Computed values

a NiAl (110)/Cu<sub>2</sub>GeSe<sub>3</sub> (010) junction was studied in r2SCAN+rVV10, where its shortest nearest-neighbor distance across the interface equals 2.31 angstrom and its interface dipole Δ equals 0.04 eV. Within r2SCAN+rVV10, a BaSrTi<sub>2</sub>O<sub>6</sub> (110) [perovskite (100)]/InGaN<sub>2</sub> (100) [wurtzite (11-20)] junction is found to have an ideal work of separation of 2.74 J/m2, a shortest nearest-neighbor distance across the interface of 1.97 angstrom and an interface dipole Δ of 0.23 eV. Within r2SCAN+rVV10, GaSe monolayer on a Mg (0001) electrode is found to have an energy per unit area to separate the interface into unrelaxed slabs of 0.218 J/m2, a monolayer–substrate separation of 3.575 angstrom, a contact work function of 3.893 eV and a vacuum level change (sheet-covered minus bare surface) of 0.022 eV. a cubic GaN (110)/Mg<sub>3</sub>Sb<sub>2</sub> (10-11) junction was studied in r2SCAN+rVV10, where its ideal work of separation equals 1.33 J/m2, its shortest nearest-neighbor distance across the interface equals 2.04 angstrom and its interface dipole Δ equals 0.72 eV.